DFT results

At the HSE06 level, amakinite (iron dihydroxide) shows a calculated least direct gap of 2.96 eV.
According to r2SCAN+rVV10, monoclinic CaIBr (calcium bromide iodide) in No. 12 has a calculated least direct gap of 4.56 eV.